First-principles data

Within LDA, CuHg2GaTe2S2 (C2) is found to have a frequency of the highest optical mode at Γ in the computed cell of 320.4 cm-1.
MnPd5 (P-62m, #189) was studied in PET-OMat-S (machine-learned potential) (remark: not the ground state), where its shear modulus (VRH average) equals 49.64 GPa, its E_Hill equals 134.5 GPa, its second-order elastic constant C11 equals 225.9 GPa, its second-order elastic constant C12 equals 134.5 GPa, its second-order elastic constant C13 equals 104.7 GPa and its second-order elastic constant C33 equals 248.5 GPa.
Within r2SCAN, Sn2GePb5 (Cmm2, #35) (+1% biaxial strain parallel to (001)) is found to have a DOS near EF (about ±0.2 eV) of 0.201 states/eV per atom, an E_strained − E_unstrained of 0.990 meV atom⁻¹ and an average of the two in-plane principal stresses (tension taken as positive) of 0.398 GPa.
Within optB88-vdW, Y4C2SbAs (P-6m2, #187) is found to have an atomic volume of 21.3 Å³/atom.
Within HSE06, Ru5Ni (P4/mmm, #123) is found to have a DOS near EF (about ±0.2 eV) of 0.827 states/eV per atom, a shear modulus (VRH average) of 190.3 GPa, an E_Hill of 478.0 GPa, a second-order elastic constant C11 of 616.6 GPa, a second-order elastic constant C12 of 135.0 GPa and a second-order elastic constant C13 of 244.5 GPa.
ScCo2In (Fm-3m) was studied in PBEsol, where its formation energy from the elements equals -0.27 eV/atom.
ordered In0.75Al0.25N (Pm, #6) was studied in RS-DDH, where its calculated band gap equals 1.43 eV.
Within r2SCAN, NiCu2 (I4/mmm) (-2.4% uniaxial strain along [110]) is found to have a DOS near EF (about ±0.2 eV) of 0.591 states/eV per atom, a Fermi velocity averaged over the Fermi surface of 5.031 10⁵ m/s, an E_strained − E_unstrained of 1.691 meV atom⁻¹ and a uniaxial stress (tension positive) of -2.056 GPa.
Within CAM-B3LYP, Sr3N2 (R-3c, #167) is found to have a calculated Eg (direct) of 3.893 eV.
Within PBEsol, Pt3Au6ZnHg2 (Cmm2, #35) (+2% equibiaxial strain in (100), other strain components zero) is found to have a frequency of the lowest Γ-point optical mode (negative values denote imaginary frequencies) of 35.73 cm-1.
Within LDA, InAgSe2 (P2/m, #10) is found to have a DOS near EF (about ±0.2 eV) of 0.139 states/eV per atom.
PbCd5S6 (R3) was studied in LDA (remark: doubtful: it includes the strain energy of another functional's geometry), where its formation energy from the elements equals -0.60 eV/atom.
SrBaMgPAs (Cmc21, #36) was studied in r2SCAN, where its conduction-band effective mass equals 0.48 m₀.
PN2F5 (P1, #1) (at 1.5 GPa) was studied in rVV10 (remark: doubtful), where its atomic volume equals 14.0 Å³/atom.
Within revTPSS, LiGaTe2 (P3m1, #156) (remark: doubtful) is found to have a DOS near EF (about ±0.2 eV) of 0.300 states/eV per atom.
HfSnO (P3m1, #156) was studied in rVV10, where its atomic volume equals 21.3 Å³/atom.
Fe2InPb (Imm2, #44) was studied in PET-OMat-S (machine-learned potential), where its atomic volume equals 18.9 Å³/atom.
Within PET-MAD-S 1.6 (machine-learned potential), HfGaAl (Pmma, #51) is found to have a compression modulus of 108 GPa.
Within HSEsol, Re2MoS3Se2Te (Cm, #8) is found to have a calculated band gap of 0.68 eV.
CdPbF6 (R-3, #148) (+3% biaxial strain parallel to (0001)) was studied in PET-MAD-S 1.6 (machine-learned potential), where its atomic volume equals 16.4 Å³/atom.
Within mTASK, BaVNiP2 (I-4m2, #119) (+1.6% biaxial strain parallel to (110)) is found to have a DOS near EF (about ±0.2 eV) of 0.312 states/eV per atom, a spin polarization near the Fermi level of 14.15 % and a maximum local spin moment of 1.793 μ_B.
ordered Hf0.5Zr0.5Hg (P4mm, #99) was studied in r2SCAN+SOC, where its DOS near EF (about ±0.2 eV) equals 0.843 states/eV per atom and its Fermi velocity averaged over the Fermi surface equals 3.605 10⁵ m/s.
Within r2SCAN+rVV10, 2H-WSe2 (shear strain of +4.5% between the [1-100] and [11-20] directions) is found to have an E_strained − E_unstrained of 10.46 meV atom⁻¹ and a τ of 3.591 GPa.
Ga2AlP2N (Imm2, #44) was studied in PBEsol, where its conduction-band effective mass equals 0.38 m₀.
Within PET-OMAD-S (machine-learned potential), Pb5ZnSe2Te4 (P3m1) is found to have an atomic volume of 38.5 Å³/atom.
Within BEEF-vdW, BaScGeF (P4/nmm, #129) (-1% biaxial strain parallel to (110)) is found to have an E_strained − E_unstrained of 1.446 meV atom⁻¹ and an average of the two in-plane principal stresses (tension taken as positive) of -0.779 GPa.
Zr4PtNi (P4/mmm, #123) was studied in EAM (force field), where its atomic volume equals 19.5 Å³/atom.
ZrGe2 (Fddd, #70) was studied in AM05, where its calculated band gap equals 0.00 eV. When ZrGe2 (oC12 (ZrSi2), Cmcm) is measured, the band gap is 0 eV (a metal, no gap).
Within PET-OMat-S (machine-learned potential), Ta2ZrN3 (Ima2, #46) is found to have an atomic volume of 12.1 Å³/atom.
LaSc2Ga2 (I4/mmm, #139) was studied in r2SCAN, where its unit-cell parameter a equals 4.440 angstrom, its lattice constant c equals 12.28 angstrom, its mass density equals 5.052 g/cm³ and its mean nearest-neighbour distance equals 2.830 angstrom.
Within PBEsol, Ca2PBr (R-3m, #166) is found to have a second-order elastic constant C13 of 21.42 GPa, a second-order elastic constant C33 of 57.78 GPa, a second-order elastic constant C44 of 21.00 GPa, a ν_VRH of 0.243, a longitudinal sound velocity vl (polycrystalline) of 4.799 km/s and a transverse acoustic velocity vT in polycrystalline form of 2.795 km/s.
Al4TeSeS2 (R3m) (at 2 GPa) was studied in vdW-DF3-opt2, where its atomic volume equals 23.5 Å³/atom.